First-principles data

Crystal  Symmetry  Case  Theory  Result
SnSi2Ge3  Imm2  -2.4% biaxial strain in the (001) plane  DFT (PBEsol)  lattice constant a 3.945 Å; lattice constant b 11.82 Å; lattice constant c 5.833 Å; density 4.794 g/cm³; mean distance to the nearest neighbour 2.407 Å; shortest distance from Sn to its first shell of neighbours 2.578 Å
In2AlPAs2  Cm  at 3 GPa  DFT-LDA  lattice constant a 13.46 Å; lattice constant b 4.076 Å; lattice constant c 5.750 Å; density 5.086 g/cm³; mean distance to the nearest neighbour 2.411 Å; shortest distance from In to its first shell of neighbours 2.496 Å